DFT results

Within r2SCAN+rVV10, Cs2U2NpSe6 (space group C2/m) is found to have an E_hull of 0.0 meV/atom, an atomization energy per atom of 4.84 eV/atom, a crystal density of 6.07 g/cc and an E_form (SOC) of -1.680 eV/atom.